Computed values

With r²SCAN on HSE06 geometries, we obtain for the N-Y pair (NO–YTi) in anatase (TiO2) (q = -1, S = 1/2, approximately C_2v symmetry) (remark: this charge is never the stable one) a net spin magnetization summed over all N sites of 0.84 electrons, a net spin magnetization summed over all O sites of 0.20 electrons, a net spin magnetization summed over all Ti sites of -0.05 electrons and a net spin magnetization summed over all Y sites of 0.01 electrons.